{"compound": "ordered Hf₀.₅Zr₀.₅O₂", "space_group": "Pc, No. 7", "system": "pair made of yttrium incorporated on the zirconium sublattice and the oxygen vacancy, at an O site coordinated by 1 Hf and 2 Zr (mean distance 2.11 Å), magnetic moment 0 μB in charge state -1 and 1 μB in charge state -2, metastable configuration in charge state -1", "method": "r2SCAN", "remark": "one charge is never the lowest (negative U); the pair isn't bound at some charges; such energies were too low in their lab check", "vertical electron photoionization energy of the defect in charge state -2 [eV]": 0.80}
{"compound": "wurtzite GaN", "space_group": "P63mc", "system": "S on N's site next to interstitial H, net spin 0 μB at charge +2 and 1 μB at charge +1", "method": "HSE06", "remark": "one charge is never the lowest (negative U); the pair isn't bound at some charges; such energies were too low in their lab check", "vertical electron photoionization energy of the defect in charge state +1 [eV]": 1.18, "photon energy of vertical emission on hole capture at charge +1, if radiative [eV]": 2.03}